Simulation summary

Si vacancy with added 3 H near the interface of HfO2/SiO2 on Si(001), interface 1 (SiO₂ on the upper Si(001) face), 3.0 Å into the Si by r2SCAN (remark: one site in one model; a nearby site is lower; a lower state of another sort isn't counted; not checked against measurements) => binding energy (positive if bound) relative to 3 separate atoms of interstitial H 6.5 Å into the Si (Fermi level at the VBM of Si) 5.54 eV, binding energy (positive if bound) relative to 3 separate atoms of interstitial H 6.5 Å into the Si (Fermi level at mid-gap of Si) 6.63 eV